Relaxed structures from a DFT study of the reaction AsH2C(CH3)3(g) + CH3* → AsHC(CH3)3* + CH4(g) (exchange with a surface group; the molecule's H atom bonds to the surface group's C atom, and the rest of the molecule stays on the surface) at a surface Ga atom on otherwise clean GaP(001)-2×4 with mixed dimers; a neighbouring P bears H

They can include metastable forms, forms that only their symmetry keeps from distorting, and reference structures, such as a clean host or a free molecule. Many lattices were held, and may come from another functional. Learned potentials proposed many of the starting structures, and made any amorphous part.

A slab (1 As, 5 C, 50 Ga, 39 H and 50 P atoms), relaxed in r2SCAN+rVV10 with the first 56 atoms held:
145
Lattice="15.3776 0 0 0 15.3776 0 0 0 27.5" pbc="T T F"
H 0.835 0 6
H 3.01 0 6
H 6.854 0 6
H 8.524 0 6
H 10.698 0 6
H 14.543 0 6
H 3.01 3.844 6
H 4.679 3.844 6
H 6.854 3.844 6
H 10.698 3.844 6
H 12.368 3.844 6
H 14.543 3.844 6
H 0.835 7.689 6
H 3.01 7.689 6
H 6.854 7.689 6
H 8.524 7.689 6
H 10.698 7.689 6
H 14.543 7.689 6
H 3.01 11.533 6
H 4.679 11.533 6
H 6.854 11.533 6
H 10.698 11.533 6
H 12.368 11.533 6
H 14.543 11.533 6
P 1.922 0 6.929
P 5.767 0 6.929
P 9.611 0 6.929
P 13.455 0 6.929
P 1.922 3.844 6.929
P 5.767 3.844 6.929
P 9.611 3.844 6.929
P 13.455 3.844 6.929
P 1.922 7.689 6.929
P 5.767 7.689 6.929
P 9.611 7.689 6.929
P 13.455 7.689 6.929
P 1.922 11.533 6.929
P 5.767 11.533 6.929
P 9.611 11.533 6.929
P 13.455 11.533 6.929
Ga 1.922 1.922 8.288
Ga 5.767 1.922 8.288
Ga 9.611 1.922 8.288
Ga 13.455 1.922 8.288
Ga 1.922 5.767 8.288
Ga 5.767 5.767 8.288
Ga 9.611 5.767 8.288
Ga 13.455 5.767 8.288
Ga 1.922 9.611 8.288
Ga 5.767 9.611 8.288
Ga 9.611 9.611 8.288
Ga 13.455 9.611 8.288
Ga 1.922 13.455 8.288
Ga 5.767 13.455 8.288
Ga 9.611 13.455 8.288
Ga 13.455 13.455 8.288
P 3.85 1.924 9.618
P 11.559 1.913 9.618
P 7.706 1.97 9.622
P 7.705 5.722 9.602
P 3.849 5.773 9.627
P 11.559 5.775 9.626
P 3.852 9.599 9.619
P 11.56 9.592 9.626
P 7.706 9.657 9.625
P 7.705 13.409 9.603
P 3.849 13.468 9.624
P 11.562 13.469 9.628
P 0.021 1.963 9.735
P 0.02 5.736 9.747
P 0.021 9.637 9.733
P 0.019 13.431 9.74
Ga 3.908 0.015 10.94
Ga 7.732 7.677 10.895
Ga 7.734 15.368 10.886
Ga 11.658 0.013 10.956
Ga 3.907 3.844 11.007
Ga 11.527 3.838 10.989
Ga 7.757 3.861 11.02
Ga 3.917 7.688 10.952
Ga 11.643 7.681 10.968
Ga 3.918 11.529 10.979
Ga 7.763 11.548 11.019
Ga 11.525 11.527 10.981
Ga 0.042 0.014 11.125
Ga 0.047 7.693 11.136
Ga 0.082 3.843 11.218
Ga 0.08 11.528 11.177
P 5.84 7.631 12.23
P 9.666 7.624 12.202
P 5.833 15.343 12.226
P 9.678 15.34 12.188
P 5.855 3.894 12.366
P 9.624 3.89 12.398
P 5.854 11.585 12.362
P 9.627 11.579 12.401
P 2.06 0.047 12.499
P 13.38 3.83 12.526
P 2.079 7.683 12.501
P 13.403 11.514 12.523
P 13.456 0.043 12.56
P 2.097 3.843 12.59
P 13.447 7.674 12.559
P 2.08 11.524 12.563
Ga 3.118 13.506 13.393
Ga 12.38 13.488 13.402
Ga 3.239 1.921 13.53
Ga 12.236 1.924 13.533
Ga 12.274 5.762 13.478
Ga 3.173 9.572 13.463
Ga 12.312 9.573 13.471
Ga 5.923 1.874 13.603
Ga 9.549 1.852 13.598
Ga 3.11 5.788 13.608
Ga 9.7 9.53 13.57
Ga 5.78 9.551 13.56
Ga 5.692 5.833 13.821
Ga 9.688 5.841 13.842
Ga 5.62 13.523 13.804
Ga 9.874 13.536 13.799
Ga 7.745 14.498 14.723
H 14.739 5.365 14.877
H 0.007 7.852 14.947
P 7.733 8.955 14.871
P 7.741 1.457 15.106
Ga 7.683 6.451 15.267
C 14.637 5.398 15.968
As 2.043 5.93 15.97
C 15.303 7.819 16.037
H 7.753 9.685 16.086
H 13.6 5.662 16.212
H 14.279 8.113 16.302
H 14.819 4.388 16.351
H 0.606 8.565 16.462
C 0.204 6.423 16.584
H 2.295 4.693 16.802
H 2.866 6.874 16.815
C 7.725 6.229 17.236
H 7.715 5.163 17.476
H 6.852 6.699 17.697
H 8.628 6.675 17.659
C 0.135 6.401 18.105
H 14.5 6.68 18.424
H 0.35 5.408 18.508
H 0.833 7.114 18.552

A slab (1 As, 5 C, 50 Ga, 39 H and 50 P atoms), relaxed in r2SCAN+rVV10 with the first 56 atoms held:
145
Lattice="15.3776 0 0 0 15.3776 0 0 0 27.5" pbc="T T F"
H 0.835 0 6
H 3.01 0 6
H 6.854 0 6
H 8.524 0 6
H 10.698 0 6
H 14.543 0 6
H 3.01 3.844 6
H 4.679 3.844 6
H 6.854 3.844 6
H 10.698 3.844 6
H 12.368 3.844 6
H 14.543 3.844 6
H 0.835 7.689 6
H 3.01 7.689 6
H 6.854 7.689 6
H 8.524 7.689 6
H 10.698 7.689 6
H 14.543 7.689 6
H 3.01 11.533 6
H 4.679 11.533 6
H 6.854 11.533 6
H 10.698 11.533 6
H 12.368 11.533 6
H 14.543 11.533 6
P 1.922 0 6.929
P 5.767 0 6.929
P 9.611 0 6.929
P 13.455 0 6.929
P 1.922 3.844 6.929
P 5.767 3.844 6.929
P 9.611 3.844 6.929
P 13.455 3.844 6.929
P 1.922 7.689 6.929
P 5.767 7.689 6.929
P 9.611 7.689 6.929
P 13.455 7.689 6.929
P 1.922 11.533 6.929
P 5.767 11.533 6.929
P 9.611 11.533 6.929
P 13.455 11.533 6.929
Ga 1.922 1.922 8.288
Ga 5.767 1.922 8.288
Ga 9.611 1.922 8.288
Ga 13.455 1.922 8.288
Ga 1.922 5.767 8.288
Ga 5.767 5.767 8.288
Ga 9.611 5.767 8.288
Ga 13.455 5.767 8.288
Ga 1.922 9.611 8.288
Ga 5.767 9.611 8.288
Ga 9.611 9.611 8.288
Ga 13.455 9.611 8.288
Ga 1.922 13.455 8.288
Ga 5.767 13.455 8.288
Ga 9.611 13.455 8.288
Ga 13.455 13.455 8.288
P 3.848 1.929 9.618
P 11.558 1.905 9.611
P 7.707 1.972 9.624
P 7.705 5.725 9.601
P 3.851 5.772 9.624
P 11.557 5.772 9.623
P 3.855 9.591 9.627
P 11.558 9.599 9.622
P 7.707 9.662 9.626
P 7.705 13.41 9.604
P 3.848 13.467 9.624
P 11.562 13.468 9.629
P 0.021 1.96 9.734
P 0.021 9.636 9.733
P 0.018 13.43 9.739
P 0.023 5.731 9.75
Ga 3.906 0.018 10.937
Ga 7.731 7.681 10.887
Ga 11.65 7.687 10.949
Ga 7.732 15.369 10.888
Ga 11.659 0.01 10.957
Ga 11.53 3.828 10.976
Ga 3.879 3.854 11.013
Ga 7.752 3.867 11.02
Ga 3.911 7.671 10.966
Ga 3.915 11.528 10.98
Ga 11.527 11.53 10.984
Ga 7.762 11.551 11.023
Ga 0.044 0.013 11.125
Ga 0.076 7.693 11.136
Ga 0.109 3.833 11.222
Ga 0.082 11.528 11.175
P 5.852 7.633 12.243
P 9.672 7.634 12.195
P 5.831 15.34 12.224
P 9.678 15.337 12.188
P 5.843 3.877 12.347
P 9.631 3.878 12.386
P 5.852 11.589 12.363
P 9.629 11.585 12.403
P 2.06 0.049 12.499
P 13.383 3.803 12.499
P 2.09 7.662 12.504
P 13.45 7.693 12.531
P 13.406 11.519 12.526
P 13.456 0.04 12.559
P 2.098 3.864 12.604
P 2.076 11.528 12.568
Ga 3.113 13.51 13.398
Ga 12.376 13.491 13.414
Ga 3.223 1.934 13.528
Ga 12.232 1.915 13.541
Ga 12.403 5.755 13.452
Ga 3.134 9.563 13.461
Ga 12.337 9.581 13.482
Ga 9.541 1.846 13.597
Ga 5.894 1.869 13.602
Ga 9.736 9.54 13.57
Ga 5.715 9.566 13.568
Ga 5.401 5.785 13.749
Ga 9.879 5.82 13.803
Ga 5.613 13.525 13.806
Ga 9.867 13.541 13.808
Ga 2.866 5.805 13.874
H 15.195 5.635 14.296
Ga 7.621 6.472 14.688
Ga 7.732 14.503 14.727
P 7.722 8.971 14.825
H 0.234 8.069 14.914
P 7.728 1.465 15.099
C 14.901 5.443 15.331
H 13.8 5.582 15.416
H 15.102 4.388 15.546
C 15.301 7.834 15.938
H 14.22 8.023 16.008
As 2.233 6.168 16.209
H 7.75 9.456 16.156
C 0.222 6.381 16.295
H 2.239 4.675 16.528
H 0.429 8.525 16.62
H 8.436 6.712 17.427
H 7.59 5.137 17.46
H 6.647 6.652 17.522
C 15.169 6.092 17.73
C 7.577 6.165 17.822
H 14.087 6.254 17.836
H 0.005 5.057 18.012
H 0.3 6.748 18.441
H 7.639 6.162 18.911

A slab (1 As, 5 C, 50 Ga, 39 H and 50 P atoms), relaxed in r2SCAN+rVV10 with the first 56 atoms held:
145
Lattice="15.3776 0 0 0 15.3776 0 0 0 27.5" pbc="T T F"
H 0.835 0 6
H 3.01 0 6
H 6.854 0 6
H 8.524 0 6
H 10.698 0 6
H 14.543 0 6
H 3.01 3.844 6
H 4.679 3.844 6
H 6.854 3.844 6
H 10.698 3.844 6
H 12.368 3.844 6
H 14.543 3.844 6
H 0.835 7.689 6
H 3.01 7.689 6
H 6.854 7.689 6
H 8.524 7.689 6
H 10.698 7.689 6
H 14.543 7.689 6
H 3.01 11.533 6
H 4.679 11.533 6
H 6.854 11.533 6
H 10.698 11.533 6
H 12.368 11.533 6
H 14.543 11.533 6
P 1.922 0 6.929
P 5.767 0 6.929
P 9.611 0 6.929
P 13.455 0 6.929
P 1.922 3.844 6.929
P 5.767 3.844 6.929
P 9.611 3.844 6.929
P 13.455 3.844 6.929
P 1.922 7.689 6.929
P 5.767 7.689 6.929
P 9.611 7.689 6.929
P 13.455 7.689 6.929
P 1.922 11.533 6.929
P 5.767 11.533 6.929
P 9.611 11.533 6.929
P 13.455 11.533 6.929
Ga 1.922 1.922 8.288
Ga 5.767 1.922 8.288
Ga 9.611 1.922 8.288
Ga 13.455 1.922 8.288
Ga 1.922 5.767 8.288
Ga 5.767 5.767 8.288
Ga 9.611 5.767 8.288
Ga 13.455 5.767 8.288
Ga 1.922 9.611 8.288
Ga 5.767 9.611 8.288
Ga 9.611 9.611 8.288
Ga 13.455 9.611 8.288
Ga 1.922 13.455 8.288
Ga 5.767 13.455 8.288
Ga 9.611 13.455 8.288
Ga 13.455 13.455 8.288
P 3.85 1.92 9.62
P 11.561 1.914 9.62
P 7.705 1.968 9.625
P 7.704 5.718 9.598
P 3.852 5.772 9.625
P 11.558 5.769 9.618
P 3.851 9.601 9.621
P 11.562 9.596 9.625
P 7.705 9.658 9.625
P 7.704 13.409 9.601
P 3.85 13.467 9.625
P 11.563 13.466 9.625
P 0.021 1.959 9.734
P 0.02 5.739 9.746
P 0.02 9.642 9.734
P 0.02 13.425 9.744
Ga 3.91 0.011 10.946
Ga 3.919 7.688 10.948
Ga 7.742 7.673 10.886
Ga 11.641 7.677 10.949
Ga 7.738 15.364 10.887
Ga 11.66 0.007 10.95
Ga 3.913 3.842 11.001
Ga 11.533 3.84 10.99
Ga 7.767 3.861 11.022
Ga 3.92 11.531 10.984
Ga 7.773 11.55 11.017
Ga 11.533 11.528 10.987
Ga 0.04 0.01 11.125
Ga 0.035 7.698 11.135
Ga 0.08 3.843 11.209
Ga 0.078 11.527 11.196
P 5.847 7.625 12.227
P 9.674 7.627 12.184
P 5.838 15.34 12.228
P 9.682 15.339 12.187
P 5.861 3.892 12.37
P 9.632 3.885 12.401
P 5.862 11.585 12.361
P 9.635 11.574 12.392
P 2.06 0.042 12.504
P 13.392 3.833 12.534
P 2.071 7.69 12.503
P 13.425 7.681 12.537
P 13.395 11.51 12.535
P 13.455 0.035 12.556
P 2.091 3.839 12.586
P 2.091 11.515 12.572
Ga 3.121 13.501 13.397
Ga 12.384 13.482 13.416
Ga 3.249 1.914 13.527
Ga 12.247 1.921 13.524
Ga 3.209 5.787 13.465
Ga 12.3 5.771 13.471
Ga 3.218 9.566 13.474
Ga 9.569 1.846 13.604
Ga 5.933 1.868 13.607
Ga 5.837 9.548 13.554
Ga 9.817 9.527 13.553
Ga 12.402 9.577 13.609
Ga 5.785 5.833 13.84
Ga 9.721 5.849 13.818
Ga 5.624 13.52 13.809
Ga 9.872 13.527 13.785
Ga 7.753 14.492 14.722
P 7.805 8.965 14.846
H 0.758 9.76 14.848
H 15.361 7.321 14.862
P 7.753 1.453 15.108
Ga 7.768 6.481 15.273
C 0.859 9.702 15.938
C 0.048 7.323 15.954
As 13.422 9.35 15.965
H 7.782 9.676 16.072
H 1.044 6.955 16.231
H 1.878 9.368 16.175
H 14.689 6.616 16.349
H 0.741 10.712 16.342
C 15.235 8.721 16.534
H 12.558 8.386 16.741
H 13.232 10.536 16.884
C 7.784 6.233 17.236
H 7.778 5.164 17.463
H 6.906 6.692 17.696
H 8.682 6.677 17.672
C 15.311 8.701 18.053
H 0.926 8.346 18.359
H 14.57 8.025 18.488
H 15.166 9.695 18.485

A slab (1 As, 5 C, 50 Ga, 39 H and 50 P atoms), relaxed in r2SCAN+rVV10 with the first 56 atoms held:
145
Lattice="15.3776 0 0 0 15.3776 0 0 0 27.5" pbc="T T F"
H 0.835 0 6
H 3.01 0 6
H 6.854 0 6
H 8.524 0 6
H 10.698 0 6
H 14.543 0 6
H 3.01 3.844 6
H 4.679 3.844 6
H 6.854 3.844 6
H 10.698 3.844 6
H 12.368 3.844 6
H 14.543 3.844 6
H 0.835 7.689 6
H 3.01 7.689 6
H 6.854 7.689 6
H 8.524 7.689 6
H 10.698 7.689 6
H 14.543 7.689 6
H 3.01 11.533 6
H 4.679 11.533 6
H 6.854 11.533 6
H 10.698 11.533 6
H 12.368 11.533 6
H 14.543 11.533 6
P 1.922 0 6.929
P 5.767 0 6.929
P 9.611 0 6.929
P 13.455 0 6.929
P 1.922 3.844 6.929
P 5.767 3.844 6.929
P 9.611 3.844 6.929
P 13.455 3.844 6.929
P 1.922 7.689 6.929
P 5.767 7.689 6.929
P 9.611 7.689 6.929
P 13.455 7.689 6.929
P 1.922 11.533 6.929
P 5.767 11.533 6.929
P 9.611 11.533 6.929
P 13.455 11.533 6.929
Ga 1.922 1.922 8.288
Ga 5.767 1.922 8.288
Ga 9.611 1.922 8.288
Ga 13.455 1.922 8.288
Ga 1.922 5.767 8.288
Ga 5.767 5.767 8.288
Ga 9.611 5.767 8.288
Ga 13.455 5.767 8.288
Ga 1.922 9.611 8.288
Ga 5.767 9.611 8.288
Ga 9.611 9.611 8.288
Ga 13.455 9.611 8.288
Ga 1.922 13.455 8.288
Ga 5.767 13.455 8.288
Ga 9.611 13.455 8.288
Ga 13.455 13.455 8.288
P 3.85 1.919 9.62
P 11.561 1.914 9.618
P 7.705 1.969 9.624
P 7.705 5.725 9.602
P 3.851 5.775 9.629
P 11.557 5.771 9.618
P 3.851 9.599 9.625
P 11.56 9.597 9.619
P 7.705 9.657 9.627
P 7.705 13.405 9.604
P 3.849 13.463 9.627
P 11.561 13.468 9.622
P 0.022 1.958 9.732
P 0.022 5.738 9.744
P 0.022 9.641 9.733
P 0.021 13.426 9.742
Ga 3.91 0.009 10.945
Ga 11.661 0.009 10.949
Ga 7.747 7.679 10.901
Ga 11.64 7.684 10.945
Ga 7.739 15.364 10.885
Ga 3.914 3.842 11.001
Ga 11.532 3.839 10.986
Ga 7.767 3.862 11.018
Ga 3.919 7.69 10.959
Ga 3.92 11.527 10.992
Ga 7.776 11.545 11.025
Ga 11.528 11.529 10.978
Ga 0.042 0.01 11.122
Ga 0.041 7.696 11.133
Ga 0.083 3.842 11.205
Ga 0.079 11.527 11.191
P 5.849 7.624 12.238
P 9.683 7.637 12.197
P 5.838 15.338 12.226
P 9.683 15.339 12.185
P 5.862 3.89 12.368
P 9.632 3.887 12.397
P 5.863 11.581 12.367
P 9.642 11.567 12.4
P 2.06 0.041 12.503
P 13.396 3.827 12.527
P 2.066 7.688 12.519
P 13.428 7.68 12.519
P 13.39 11.513 12.508
P 13.459 0.04 12.552
P 2.092 3.837 12.586
P 2.084 11.513 12.584
Ga 12.305 5.765 13.443
Ga 3.122 13.502 13.402
Ga 12.39 13.484 13.4
Ga 3.248 1.913 13.525
Ga 12.246 1.919 13.526
Ga 3.214 5.782 13.468
Ga 3.213 9.565 13.486
Ga 9.562 1.849 13.598
Ga 5.93 1.866 13.604
Ga 5.838 9.546 13.569
Ga 9.838 9.528 13.583
Ga 12.437 9.575 13.629
Ga 5.793 5.828 13.846
Ga 9.739 5.847 13.819
Ga 5.629 13.521 13.81
Ga 9.88 13.528 13.784
Ga 7.76 14.494 14.721
P 7.813 8.964 14.857
H 14.855 6.788 14.985
P 7.751 1.455 15.104
Ga 7.783 6.479 15.277
H 0.064 10.104 15.355
H 0.909 7.54 15.698
As 14.044 9.608 15.655
C 15.325 7.074 15.931
H 7.782 9.668 16.088
H 12.558 7.049 16.172
H 0.148 6.159 16.501
H 13.715 10.617 16.732
C 14.439 7.996 16.764
C 13.099 7.34 17.08
C 7.811 6.242 17.242
H 7.842 5.175 17.478
H 13.268 6.432 17.671
H 6.921 6.676 17.702
H 8.697 6.719 17.67
H 12.448 7.998 17.663
H 0.721 8.934 17.825
C 15.157 8.422 18.039
H 0.014 7.53 18.633
H 14.537 9.079 18.655

A slab (1 As, 5 C, 50 Ga, 39 H and 50 P atoms), relaxed in r2SCAN+rVV10 with the first 56 atoms held:
145
Lattice="15.3776 0 0 0 15.3776 0 0 0 27.5" pbc="T T F"
H 0.835 0 6
H 3.01 0 6
H 6.854 0 6
H 8.524 0 6
H 10.698 0 6
H 14.543 0 6
H 3.01 3.844 6
H 4.679 3.844 6
H 6.854 3.844 6
H 10.698 3.844 6
H 12.368 3.844 6
H 14.543 3.844 6
H 0.835 7.689 6
H 3.01 7.689 6
H 6.854 7.689 6
H 8.524 7.689 6
H 10.698 7.689 6
H 14.543 7.689 6
H 3.01 11.533 6
H 4.679 11.533 6
H 6.854 11.533 6
H 10.698 11.533 6
H 12.368 11.533 6
H 14.543 11.533 6
P 1.922 0 6.929
P 5.767 0 6.929
P 9.611 0 6.929
P 13.455 0 6.929
P 1.922 3.844 6.929
P 5.767 3.844 6.929
P 9.611 3.844 6.929
P 13.455 3.844 6.929
P 1.922 7.689 6.929
P 5.767 7.689 6.929
P 9.611 7.689 6.929
P 13.455 7.689 6.929
P 1.922 11.533 6.929
P 5.767 11.533 6.929
P 9.611 11.533 6.929
P 13.455 11.533 6.929
Ga 1.922 1.922 8.288
Ga 5.767 1.922 8.288
Ga 9.611 1.922 8.288
Ga 13.455 1.922 8.288
Ga 1.922 5.767 8.288
Ga 5.767 5.767 8.288
Ga 9.611 5.767 8.288
Ga 13.455 5.767 8.288
Ga 1.922 9.611 8.288
Ga 5.767 9.611 8.288
Ga 9.611 9.611 8.288
Ga 13.455 9.611 8.288
Ga 1.922 13.455 8.288
Ga 5.767 13.455 8.288
Ga 9.611 13.455 8.288
Ga 13.455 13.455 8.288
P 3.851 1.918 9.617
P 11.563 1.915 9.622
P 7.705 1.967 9.623
P 7.703 5.717 9.597
P 3.851 5.771 9.627
P 11.56 5.774 9.62
P 3.851 9.6 9.625
P 11.561 9.593 9.623
P 7.705 9.658 9.626
P 7.704 13.407 9.6
P 3.851 13.465 9.625
P 11.563 13.47 9.622
P 0.02 1.96 9.736
P 0.019 5.733 9.748
P 0.021 9.642 9.732
P 0.02 13.434 9.745
Ga 3.915 0.011 10.944
Ga 7.735 7.671 10.884
Ga 7.746 15.363 10.886
Ga 11.662 0.008 10.955
Ga 3.912 3.836 10.999
Ga 11.53 3.843 10.992
Ga 7.771 3.86 11.019
Ga 3.917 7.686 10.953
Ga 11.649 7.68 10.957
Ga 3.918 11.531 10.989
Ga 7.767 11.55 11.018
Ga 11.527 11.531 10.971
Ga 0.046 0.017 11.137
Ga 0.041 7.695 11.13
Ga 0.077 3.839 11.218
Ga 0.083 11.53 11.184
P 5.845 7.623 12.231
P 9.67 7.622 12.189
P 5.843 15.343 12.226
P 9.684 15.336 12.177
P 5.862 3.888 12.365
P 9.63 3.882 12.392
P 5.861 11.586 12.365
P 9.634 11.578 12.394
P 2.077 0.048 12.5
P 13.373 3.833 12.532
P 2.063 7.681 12.511
P 13.403 11.517 12.516
P 13.447 0.043 12.563
P 2.098 3.827 12.584
P 13.452 7.678 12.56
P 2.083 11.522 12.579
Ga 3.129 13.507 13.405
Ga 12.383 13.486 13.404
Ga 3.289 1.915 13.548
Ga 3.202 5.778 13.468
Ga 12.296 5.768 13.481
Ga 3.184 9.567 13.468
Ga 12.314 9.577 13.461
Ga 9.694 1.842 13.602
Ga 6.002 1.869 13.602
Ga 12.325 1.923 13.635
Ga 5.79 9.548 13.558
Ga 9.712 9.527 13.553
Ga 5.776 5.825 13.836
Ga 9.712 5.834 13.816
Ga 5.638 13.526 13.811
Ga 9.877 13.536 13.787
Ga 7.769 14.509 14.725
H 0.67 1.489 14.762
P 7.751 8.954 14.862
H 0.08 3.969 14.978
P 7.818 1.466 15.093
Ga 7.758 6.462 15.275
C 0.791 1.447 15.849
As 13.406 2.043 15.983
H 1.842 1.659 16.089
C 0.198 3.878 16.062
H 7.764 9.683 16.077
H 0.583 0.422 16.171
H 1.238 4.129 16.304
C 15.277 2.465 16.55
H 14.932 4.618 16.547
H 13.134 0.809 16.811
H 12.636 3.008 16.854
C 7.765 6.233 17.24
H 7.784 5.165 17.477
H 6.87 6.673 17.686
H 8.647 6.704 17.681
C 0.018 2.364 18.063
H 15.164 1.358 18.424
H 1.048 2.596 18.361
H 14.735 3.072 18.57

A slab (1 As, 4 C, 50 Ga, 35 H and 50 P atoms), relaxed in r2SCAN+rVV10 with the first 56 atoms held:
140
Lattice="15.3776 0 0 0 15.3776 0 0 0 27.5" pbc="T T F"
H 0.835 0 6
H 3.01 0 6
H 6.854 0 6
H 8.524 0 6
H 10.698 0 6
H 14.543 0 6
H 3.01 3.844 6
H 4.679 3.844 6
H 6.854 3.844 6
H 10.698 3.844 6
H 12.368 3.844 6
H 14.543 3.844 6
H 0.835 7.689 6
H 3.01 7.689 6
H 6.854 7.689 6
H 8.524 7.689 6
H 10.698 7.689 6
H 14.543 7.689 6
H 3.01 11.533 6
H 4.679 11.533 6
H 6.854 11.533 6
H 10.698 11.533 6
H 12.368 11.533 6
H 14.543 11.533 6
P 1.922 0 6.929
P 5.767 0 6.929
P 9.611 0 6.929
P 13.455 0 6.929
P 1.922 3.844 6.929
P 5.767 3.844 6.929
P 9.611 3.844 6.929
P 13.455 3.844 6.929
P 1.922 7.689 6.929
P 5.767 7.689 6.929
P 9.611 7.689 6.929
P 13.455 7.689 6.929
P 1.922 11.533 6.929
P 5.767 11.533 6.929
P 9.611 11.533 6.929
P 13.455 11.533 6.929
Ga 1.922 1.922 8.288
Ga 5.767 1.922 8.288
Ga 9.611 1.922 8.288
Ga 13.455 1.922 8.288
Ga 1.922 5.767 8.288
Ga 5.767 5.767 8.288
Ga 9.611 5.767 8.288
Ga 13.455 5.767 8.288
Ga 1.922 9.611 8.288
Ga 5.767 9.611 8.288
Ga 9.611 9.611 8.288
Ga 13.455 9.611 8.288
Ga 1.922 13.455 8.288
Ga 5.767 13.455 8.288
Ga 9.611 13.455 8.288
Ga 13.455 13.455 8.288
P 3.848 1.928 9.618
P 11.558 1.904 9.611
P 7.707 1.972 9.624
P 7.705 5.726 9.601
P 3.851 5.773 9.626
P 11.557 5.771 9.623
P 3.856 9.591 9.628
P 11.558 9.599 9.621
P 7.706 9.662 9.625
P 7.705 13.411 9.604
P 3.848 13.467 9.624
P 11.562 13.469 9.628
P 0.021 1.96 9.734
P 0.021 9.637 9.733
P 0.018 13.43 9.739
P 0.023 5.732 9.75
Ga 3.904 0.017 10.938
Ga 7.731 7.683 10.888
Ga 11.65 7.687 10.948
Ga 7.732 15.369 10.89
Ga 11.659 0.01 10.96
Ga 11.527 3.825 10.975
Ga 3.876 3.853 11.013
Ga 7.75 3.867 11.02
Ga 3.915 7.672 10.97
Ga 3.915 11.528 10.981
Ga 11.526 11.53 10.981
Ga 7.761 11.551 11.022
Ga 0.04 0.012 11.126
Ga 0.076 7.694 11.135
Ga 0.11 3.834 11.222
Ga 0.083 11.529 11.176
P 5.856 7.634 12.25
P 9.673 7.636 12.195
P 5.829 15.34 12.224
P 9.678 15.337 12.189
P 5.841 3.873 12.347
P 9.629 3.877 12.387
P 5.851 11.59 12.362
P 9.629 11.585 12.401
P 2.059 0.05 12.5
P 13.382 3.802 12.496
P 2.091 7.666 12.504
P 13.45 7.696 12.53
P 13.404 11.52 12.524
P 13.454 0.039 12.56
P 2.097 3.864 12.605
P 2.078 11.532 12.568
Ga 12.408 5.756 13.449
Ga 3.115 13.515 13.404
Ga 12.375 13.489 13.416
Ga 3.22 1.933 13.533
Ga 12.232 1.914 13.542
Ga 3.133 9.567 13.464
Ga 12.338 9.585 13.488
Ga 9.538 1.846 13.598
Ga 5.892 1.866 13.605
Ga 9.738 9.542 13.57
Ga 5.715 9.569 13.574
Ga 5.395 5.779 13.75
Ga 9.886 5.82 13.803
Ga 5.615 13.524 13.805
Ga 9.864 13.539 13.807
Ga 2.862 5.807 13.87
H 15.194 5.644 14.273
Ga 7.621 6.473 14.672
Ga 7.731 14.503 14.727
P 7.725 8.975 14.822
H 0.222 8.077 14.898
P 7.727 1.463 15.1
C 14.899 5.448 15.307
H 13.796 5.583 15.391
H 15.1 4.394 15.52
C 15.286 7.838 15.921
H 14.204 8.02 15.987
As 2.223 6.18 16.201
H 7.756 9.458 16.153
C 0.212 6.386 16.277
H 2.232 4.69 16.533
H 0.407 8.53 16.607
C 15.154 6.091 17.708
H 14.072 6.253 17.812
H 15.366 5.054 17.986
H 0.284 6.743 18.424
